LC-ωPBE-D3(BJ)/SMD//B3LYP-D4 run on HF-mediated Ti–O bond scission in the TiO2 model cluster Ti(OH)2F-OTi(OH)3 in water, explicit solvation by 3 further H2O, 1 mol dm⁻³ etchant, mechanism in which the metal first coordinates the new ligand (remark: this method missed its lab check; includes the metal's uptake of water; the metal may hold too few waters; forms with a further bridge, which can be much lower, were left out) finished: ΔG(separated reactants → product complex) at 25 °C = -4.3 kJ/mol
r2SCAN-D4/SMD//B3LYP-D4 run on Si-Si scission by HF2⁻(aq) (Si model cluster: SiH2(OH)-SiH2SiH3), microsolvated by 3 extra waters, 1 mol/L etchant, associative route (remark: this method missed its lab check) finished: ΔG(separated reactants → product complex) at 25 °C = -92.5 kJ/mol
PBE0-D3(BJ)/SMD//B3LYP-D4 run on the aqueous cleavage of the Ti-N bond of Ti(OH)3-NH2 (a cluster model of the oxidised surface of a nitride of Ti) by HF2⁻, 3 further explicit waters, etchant at 1 mol/L, a path on which the metal first binds the new group (remark: this method missed its lab check; includes the metal's uptake of water; the metal may hold too few waters) finished: ΔG(separated reactants → product complex) at 25 °C = -47.3 kJ/mol
ωB97M-V/SMD//B3LYP-D4 run on the aqueous oxidation of the Si-As bond of SiH2(OH)-AsH2 (a cluster model of arsenic-doped silicon) by peracetic acid, 3 further explicit waters, etchant at 1 mol/L, multistep oxidation (remark: this method missed its lab check) finished: ΔG(separated reactants → product complex) at 25 °C = -377.2 kJ/mol
r2SCAN-D4/SMD//B3LYP-D4 run on the aqueous cleavage of the Si-H bond of Si(GeH3)(OH)2-H (a cluster model of SiGe) by F⁻, 3 further explicit waters, etchant at 1 mol/L, associative path (remark: this method missed its lab check) finished: ΔG(separated reactants → product complex) at 25 °C = -73.9 kJ/mol
r2SCAN-D4/SMD//B3LYP-D4 run on acid hydrolysis of the Ge–O bond in the GeO2 cluster model Ge(OH)3-OGe(OH)3 by aqueous H3O⁺, microsolvated by 3 extra waters, 1 mol/L etchant, associative route (remark: this method missed its lab check; probably too high, as the hydronium must stay beside the bond) finished: ΔG(separated reactants → product complex) at 25 °C = 25.7 kJ/mol
LC-ωPBE-D3(BJ)/SMD//B3LYP-D4 run on aqueous cleavage of the Si-Si bond of SiH(NH2)2-SiH3 (a cluster model of silicon-rich nitride) by OH⁻, microsolvated by 3 extra waters, 1 mol/L etchant, associative route (remark: this method missed its lab check) finished: ΔG(separated reactants → product complex) at 25 °C = -88.0 kJ/mol
ωB97M-V/C-PCM//B3LYP-D4 run on the aqueous cleavage of the Si-N bond of Si(OH)3-NH2 (a cluster model of silicon nitride) by water (helped by H2SO4), 3 further explicit waters, etchant at 1 mol/L, its parts already together, associative path (remark: this method missed its lab check) finished: ΔG(separated reactants → product complex) at 25 °C = -95.1 kJ/mol
r2SCAN-D4/SMD//B3LYP-D4 run on Si–N bond cleavage in the silicon nitride cluster model Si(NH2)2(OH)-NHSiH3 by HF with H3PO4 in aqueous solution, associative mechanism, 3 additional explicit waters, preformed etchant complex at 1 mol/L (remark: this method missed its lab check) finished: ΔG(separated reactants → product complex) at 25 °C = -132.2 kJ/mol
PBE0-D3(BJ)/SMD//B3LYP-D4 run on Si–F bond-breaking reaction of Si(OH)2F-F with water in the aqueous phase, associative reaction in pure water with 3 more waters included explicitly (remark: this method missed its lab check) finished: ΔG(separated reactants → product complex) at 25 °C = 14.0 kJ/mol
ωB97M-V/C-PCM//B3LYP-D4 run on combined attack of HF and H3O⁺ on a ZrF3-OZr(OH)3 cluster representing ZrO2 with Zr–O bond rupture in aqueous medium, 3 more waters included explicitly, 1 mol dm⁻³ etchant with its components already associated, metal first takes up the new ligand (remark: this method missed its lab check; includes the metal's uptake of water; the metal may hold too few waters; forms with a further bridge, which can be much lower, were left out) finished: ΔG(separated reactants → product complex) at 25 °C = -217.2 kJ/mol
r2SCAN-D4/SMD//B3LYP-D4 run on Ge–Si bond cleavage in Ge(OH)3-SiH3 (a cluster model of SiGe) by OH⁻ in aqueous solution, microsolvated by 3 extra waters, 1 mol/L etchant, associative route (remark: this method missed its lab check) finished: ΔG(separated reactants → product complex) at 25 °C = -25.6 kJ/mol